{"compound": "single O₂ molecule in an interstitial position in low-density (5.24 g/cm³) amorphous InGaZnO₄", "system": "at the edge of a void, where it stays an S = 1 O₂ molecule at net charge 0, neither O attached to a metal atom", "method": "DD-PBE0", "remark": "a learned potential made the glass; not checked against measurements, and a related check on crystals missed; one site in one model", "(0/2−) charge transition level below the CBM [eV]": 0.79, "(0/−) charge transition level below the CBM [eV]": 0.77, "(−/2−) charge transition level below the CBM [eV]": 0.82}